Simulation summary

We ran GGA-PBEsol on Ru diffusion in the Σ9 symmetric tilt grain boundary of fcc Rh with (221) boundary plane and [1-10] tilt axis (remark: the same calculation in r2SCAN missed its lab check) and found that its Q along [1-10] (formation + migration) is 2.63 eV and its Q along [11-4] (formation + migration) is 2.63 eV.
We ran GGA-PBEsol on lateral Ru diffusion within the coincidence-lattice interface of Cu(111) on Ti-terminated TiN(111) (4:3 heterointerface supercell, azimuthal angle 30°, misfit strain of -2.4% and -2.4% accommodated in TiN) (remark: the same calculation in r2SCAN missed its lab check; an idealized interface) and found that its Q along [-101] (formation + migration) is 1.88 eV and its Q along [1-21] (formation + migration) is 1.88 eV.
When Cu diffusion along the coincidence interface of Rh(111) with Al-terminated α-Al2O3(0001) (matched at 3:1 surface cells, rotated by 30°, Al2O3 strained by -2.2% and -2.2%) is calculated with GGA-PBEsol (remark: the same calculation in r2SCAN missed its lab check; an idealized interface; the cell's two interfaces act on each other across the thin layer), the Q along [-101] (formation + migration) is 2.62 eV, the Q along [1-21] (formation + migration) is 2.62 eV, the activation energy in the easiest direction minus the bulk value is -1.17 eV and the activation energy in the easiest direction minus the bulk value, plus the segregation energy is -1.49 eV.
When thorium diffusion along the Σ=5 (001) twist boundary of face-centred cubic Ir is calculated with RPBE (remark: the same calculation in r2SCAN missed its lab check), the Q along [310] (formation + migration) is 4.09 eV, the Q along [-130] (formation + migration) is 4.09 eV, the activation energy in the easiest direction minus the bulk value is 1.23 eV and the activation energy in the easiest direction minus the bulk value, plus the segregation energy is -2.02 eV.